First-principles data

rhombohedral BiC2Sc4 in R-3m, #166, W incorporated on the Sc sublattice (site 2 of 2), 6.25% W doping by r2SCAN+SOC => density of states within about 0.4 eV of the Fermi energy 0.588 states/eV per atom
L12 MnPt3 in Pm-3m, #221, Nb incorporated on the Mn sublattice, 1 out of 8 by DFT-HSE06 (remark: doubtful) => density of states within about 0.4 eV of the Fermi energy 0.463 states/eV per atom
orthorhombic C3Ti5V in Cmmm, #65 by DFT-HSE06 => density of states within about 0.4 eV of the Fermi energy 0.423 states/eV per atom
trigonal CN2Nb2Ta in P3m1, #156, neutral Nb on the Ta site (site 2 of 2), calculated in a cell of 48 atoms by DFT-HSE06 => density of states within about 0.4 eV of the Fermi energy 0.242 states/eV per atom
hexagonal CuPSr in P-6m2, #187, Ba incorporated on the Sr sublattice, 1 out of 8 by DFT-PBEsol => density of states within about 0.4 eV of the Fermi energy 0.265 states/eV per atom
θ-MnN in I4/mmm, Zn substituting for Mn, 1 in 16 by BEEF-vdW => density of states within about 0.4 eV of the Fermi energy 0.398 states/eV per atom, spin polarisation of the electronic states near the Fermi level 1.48 %, total spin moment m_s of the cell 4.207 μ_B, maximum site-projected spin moment 3.297 μ_B
trigonal AlRuZr in P31m, #157 by SCAN => density of states within about 0.4 eV of the Fermi energy 0.655 states/eV per atom
tetragonal ordered Y3In0.75Al0.25 in P4/mmm, #123 by DFT (LDA) => density of states within about 0.4 eV of the Fermi energy 1.201 states/eV per atom